Calculated properties

RhPd3Ge4 (Pm), neutral Ge vacancy (site 2 of 4), 32-atom cell
functional: r2SCAN
remark: doubtful: the result may have an error that comes from the set-up or the analysis
mean radial shift ⟨Δr⟩ of the defect's first neighbours (negative if inward): -0.016 Å

Mg3Cd3S2Se4 (Cm), neutral Mg vacancy (site 2 of 3), 36-atom cell
functional: r2SCAN
mean radial shift ⟨Δr⟩ of the defect's first neighbours (negative if inward): -0.030 Å
max. displacement of host atoms: 0.179 Å

TiSi2NbC4 (P3m1), neutral Nb-on-Ti antisite, 32-atom cell
functional: r2SCAN
mean radial shift ⟨Δr⟩ of the defect's first neighbours (negative if inward): 0.015 Å
max. displacement of host atoms: 0.032 Å

La₆YAl intermetallic (P4/mmm, tetragonal), V_{Al}⁰, 32-atom supercell
functional: r2SCAN
mean radial shift ⟨Δr⟩ of the defect's first neighbours (negative if inward): 0.084 Å
max. displacement of host atoms: 0.152 Å

strontium lanthanum titanium oxide SrLa₃Ti₄O₁₂ (Pmm2, orthorhombic), V_{La}⁰ (site 1 of 3), 40-atom supercell
functional: r2SCAN
mean radial shift ⟨Δr⟩ of the defect's first neighbours (negative if inward): 0.203 Å
max. displacement of host atoms: 0.217 Å

Nb₃Mo₁₃ intermetallic (Amm2, orthorhombic), V_{Mo}⁰ (site 5 of 7), 32-atom supercell
functional: r2SCAN
mean radial shift ⟨Δr⟩ of the defect's first neighbours (negative if inward): -0.030 Å
max. displacement of host atoms: 0.113 Å

cesium manganese telluride CsMnTe₂ (P-1, triclinic), V_{Te}⁰ (8-fold site), 32-atom supercell
functional: r2SCAN
mean radial shift ⟨Δr⟩ of the defect's first neighbours (negative if inward): 0.381 Å
max. displacement of host atoms: 0.580 Å

Pt2Ni3Al5 (P4/mmm), neutral Ni vacancy (8-fold site), 40-atom cell
functional: r2SCAN
mean radial shift ⟨Δr⟩ of the defect's first neighbours (negative if inward): -0.062 Å
max. displacement of host atoms: 0.111 Å

BaGe₃Se₄ (Pm, monoclinic), V_{Se}⁰ (site 2 of 4), 32-atom supercell
functional: HSE06
mean radial shift ⟨Δr⟩ of the defect's first neighbours (negative if inward): 0.707 Å
max. displacement of host atoms: 1.212 Å

Ca2FeSbO6 (P21/c), neutral Ca vacancy, 40-atom cell
functional: HSE06
remark: not the ground state
mean radial shift ⟨Δr⟩ of the defect's first neighbours (negative if inward): 0.143 Å
max. displacement of host atoms: 0.224 Å

Zn₅CdS₃Se₃ (R3, rhombohedral), V_{S}⁰ (site 3 of 3), 24-atom supercell
functional: r2SCAN
mean radial shift ⟨Δr⟩ of the defect's first neighbours (negative if inward): -0.235 Å
max. displacement of host atoms: 0.976 Å

InAgGeSe₄ (I-4, tetragonal), V_{In}⁰, 35-atom supercell
functional: r2SCAN
mean radial shift ⟨Δr⟩ of the defect's first neighbours (negative if inward): -0.658 Å
max. displacement of host atoms: 1.084 Å

Al₄In₂PSb₅ (P1, triclinic), V_{In}⁰ (next to 1 P and 3 Sb), 24-atom supercell
functional: r2SCAN
mean radial shift ⟨Δr⟩ of the defect's first neighbours (negative if inward): -0.259 Å
max. displacement of host atoms: 0.517 Å

Sc₄Ir₂Pt intermetallic (R-3m, rhombohedral), V_{Ir}⁰, 28-atom supercell
functional: r2SCAN
mean radial shift ⟨Δr⟩ of the defect's first neighbours (negative if inward): 0.054 Å
max. displacement of host atoms: 0.225 Å

TiCu₂Al intermetallic (P4mm, tetragonal), V_{Cu}⁰ (next to 1 Al, 4 Cu and 4 Ti), 48-atom supercell
functional: r2SCAN
remark: doubtful: the result may have an error that comes from the set-up or the analysis
mean radial shift ⟨Δr⟩ of the defect's first neighbours (negative if inward): -0.103 Å

scandium aluminum nitride Sc₅AlN₆ (Pmmm, orthorhombic), V_{Sc}⁰ (site 1 of 3), 48-atom supercell
functional: r2SCAN
mean radial shift ⟨Δr⟩ of the defect's first neighbours (negative if inward): 0.128 Å
max. displacement of host atoms: 0.134 Å

ordered In₀.₅Ga₀.₅As₀.₅Sb₀.₅ (P1, triclinic), As_{Ga}⁰ (next to 3 As and 1 Sb), 32-atom supercell
functional: r2SCAN
mean radial shift ⟨Δr⟩ of the defect's first neighbours (negative if inward): 0.114 Å
max. displacement of host atoms: 0.227 Å

Y5Sc3As8 (R-3m), neutral Y vacancy (site 1 of 3), 32-atom cell
functional: r2SCAN
mean radial shift ⟨Δr⟩ of the defect's first neighbours (negative if inward): -0.037 Å
max. displacement of host atoms: 0.079 Å

YMnC2 (P63/mmc), neutral C vacancy, 32-atom cell
functional: r2SCAN
mean radial shift ⟨Δr⟩ of the defect's first neighbours (negative if inward): 0.067 Å
max. displacement of host atoms: 0.097 Å

nickel tantalum oxide NiTaO₄ (I4₁md, tetragonal), V_{O}⁰ (next to 2 Ni and 1 Ta), 36-atom supercell
functional: PBEsol
mean radial shift ⟨Δr⟩ of the defect's first neighbours (negative if inward): 0.214 Å
max. displacement of host atoms: 0.404 Å

ordered MoVS₃.₅Se₀.₅ (P3m1, trigonal), v_{Mo}⁰ (site 2 of 2), 36-atom supercell
functional: r2SCAN+D3(BJ)
mean radial shift ⟨Δr⟩ of the defect's first neighbours (negative if inward): 0.011 Å
max. displacement of host atoms: 0.330 Å

LaPd₆Cu₆ intermetallic (C2/m, monoclinic), V_{Pd}⁰ (site 2 of 3), 26-atom supercell
functional: r2SCAN
mean radial shift ⟨Δr⟩ of the defect's first neighbours (negative if inward): -0.032 Å
max. displacement of host atoms: 0.104 Å

Li2AgMnCl6 (P1), neutral Cl vacancy (site 3 of 6), 30-atom cell
functional: r2SCAN
mean radial shift ⟨Δr⟩ of the defect's first neighbours (negative if inward): 0.355 Å
max. displacement of host atoms: 0.639 Å

yttrium scandium aluminum nitride YSc₃Al₄N₈ (Cm, monoclinic), V_{N}⁰ (site 6 of 8), 48-atom supercell
functional: r2SCAN
mean radial shift ⟨Δr⟩ of the defect's first neighbours (negative if inward): 0.063 Å
max. displacement of host atoms: 0.133 Å

Fe2AlSi (Pm-3m), neutral Si vacancy (site 1 of 2), 32-atom cell
functional: r2SCAN
mean radial shift ⟨Δr⟩ of the defect's first neighbours (negative if inward): -0.085 Å
max. displacement of host atoms: 0.085 Å

MnPt2Ni5 (Pmmm), neutral Pt-on-Mn antisite, 32-atom cell
functional: PBEsol
mean radial shift ⟨Δr⟩ of the defect's first neighbours (negative if inward): 0.034 Å
max. displacement of host atoms: 0.053 Å

ZrTiSn intermetallic (P31m, trigonal), Ti_{Zr}⁰, 27-atom supercell
functional: r2SCAN
mean radial shift ⟨Δr⟩ of the defect's first neighbours (negative if inward): -0.023 Å
max. displacement of host atoms: 0.061 Å

barium gallium aluminum silicide Ba₂GaAl₄Si₃ (P-4m2, tetragonal), V_{Al}⁰ (site 3 of 3), 40-atom supercell
functional: r2SCAN
mean radial shift ⟨Δr⟩ of the defect's first neighbours (negative if inward): 0.051 Å
max. displacement of host atoms: 0.110 Å

ordered PbS₀.₈Te₀.₂ (Immm, orthorhombic), V_{S}⁰ (site 2 of 2), 30-atom supercell
functional: r2SCAN
mean radial shift ⟨Δr⟩ of the defect's first neighbours (negative if inward): -0.049 Å
max. displacement of host atoms: 0.130 Å

Ti₂Zn₃Al₃ intermetallic (Pmmm, orthorhombic), V_{Al}⁰ (site 2 of 3), 32-atom supercell
functional: r2SCAN
mean radial shift ⟨Δr⟩ of the defect's first neighbours (negative if inward): -0.026 Å
max. displacement of host atoms: 0.079 Å

TaZr₂Se₅Te (P1, triclinic), V_{Se}⁰ (site 4 of 5), 36-atom supercell
functional: r2SCAN+D3(BJ)
mean radial shift ⟨Δr⟩ of the defect's first neighbours (negative if inward): 0.348 Å
max. displacement of host atoms: 0.421 Å

In₃P₂As (Pmm2, orthorhombic), In_{As}⁰, 24-atom supercell
functional: r2SCAN
mean radial shift ⟨Δr⟩ of the defect's first neighbours (negative if inward): 0.116 Å
max. displacement of host atoms: 0.140 Å